DFT results

Q: What does DFT (r2SCAN) give for the (114) surface of FePd7 (space group I4/mmm)?
A: The surface energy is 1.59 J/m2.

Q: What does DFT (r2SCAN) give for the tetragonal Cu₈Ni₄Y (110) surface (space group #139) (ISPIN = 1)?
A: The surface energy is 1.85 J/m2.

Task: estimate the DFT (r2SCAN) result for rhombohedral Zr₂Y₂N₃ (space group #166).
Answer: volume 15.4 Å³/atom

Q: What does r2SCAN+rVV10 give for Ag2GeTe2Se (space group Cmc21)?
A: The density is 5.98 g/cm³, the energy above competing phases is 44 meV/atom and the cohesive energy is 3.10 eV/atom.

Q: What does DFT (r2SCAN) give for the fluorite cadmium fluoride (111) surface?
A: The surface energy is 0.48 J/m2.

Q: What does DFT (r2SCAN) give for monoclinic Mn₃LiO₆ (space group #15)?
A: The density is 4.36 g/cm³, the energy above competing phases is 31 meV/atom and the cohesive energy is 4.92 eV/atom.

Q: What does DFT (r2SCAN) give for the tetragonal MgSb₂ (211) surface (space group #98) (remark: may be polar)?
A: The surface energy is 0.48 J/m2.

Q: What does HSE06+TS (on r2SCAN+rVV10's structures) give for Sn3S4 (space group C2/m) (scheme: MBD-FI, parts: layers)?
A: The exfoliation energy in HSE06+TS is 27.6 meV/Å².

Task: estimate the DFT (r2SCAN) result for monoclinic Ba₂S₃ (space group #15).
Answer: net moment 0.00 μB/atom

Q: What does hybrid DFT (HSE06) give for iron pyrite (FeS₂)?
A: The calculated least direct gap is 2.18 eV.

Task: estimate the DFT (r2SCAN) result for D022 TiAl3 (space group I4/mmm).
Answer: volume 15.6 Å³/atom

Task: estimate the DFT (r2SCAN) result for the orthorhombic Ru₂Ta (210) surface (space group #62).
Answer: surface energy 2.72 J/m2

Task: estimate the r2SCAN+rVV10 result for the (112) surface of Bi2O2Te (space group I4/mmm).
Answer: ionization energy 4.75 eV

Task: estimate the hybrid DFT (HSE06) result for tetragonal ZrGeO₄ (zirconium germanate) (space group #88).
Answer: lattice thermal conductivity in its best direction at 300 K by the Boltzmann equation in HSE06 14.99 W/(m K)

Task: estimate the DFT (r2SCAN) result for LaBN2 (space group P-1).
Answer: highest vibration at Γ, without the longitudinal shift 1215 cm⁻¹, strongest Raman line between 700 and 1400 cm⁻¹ 752 cm⁻¹, scattering efficiency of the strongest Raman line between 700 and 1400 cm⁻¹ 54.5 10⁻⁹ per cm and steradian, share of the strongest Raman line between 700 and 1400 cm⁻¹ in the spectrum's area 5 % and scattering efficiency of all the Raman lines between 700 and 1400 cm⁻¹, longitudinal ones aside 185.9 10⁻⁹ per cm and steradian

Q: What does DFT (r2SCAN) give for tetragonal MnRbTe₂ (space group #119)?
A: The energy of formation is -0.75 eV/atom.